Simulation summary

Bi₅GaIn₅Sb (Pmm2) by PBE+D3(BJ) => longest Bi bond length in the first coordination shell 3.134 Å
wurtzite InSb, (101̄0) plane strained biaxially by +2% by PET-MAD-S 1.6 (machine-learned potential) => total energy per atom referenced to zero strain 7.389 meV atom⁻¹, average in-plane normal stress (+ tensile, − compressive) 1.627 GPa
HfSe₁₀Ti₄ (P3̄m1), under uniaxial strain of -1.5% in the [11̄00] direction by PBE+D3(BJ) => average strain perpendicular to the loading direction 0.288 %
Mg₂O₃Zn (P3̄m1), +2% biaxial strain parallel to (0001), zero out-of-plane strain by PBEsol => wavenumber of the lowest-lying optical phonon at the Brillouin zone centre (negative if imaginary) 108.1 cm^-1, mean high-frequency relative permittivity 3.563, n∞ (orientational average) 1.888, birefringence (ne − no) -0.002